Simulation summary

We ran HSE06 on a neutral V<sub>Zn</sub> center (site 1 of 4) in HgZn<sub>2</sub>SSe<sub>2</sub> [Pm] (24-atom cell) and found that its theoretical largest E<sub>g</sub> near the Fermi energy is 1.452 eV and its theoretical E<sub>LUMO</sub> − E<sub>HOMO</sub> is 0.000 eV. We ran r²SCAN on Ba2HFBr2 [P-4m2] and found that its theoretical largest E<sub>g</sub> near the Fermi energy is 4.314 eV and its theoretical E<sub>LUMO</sub> − E<sub>HOMO</sub> is 4.314 eV.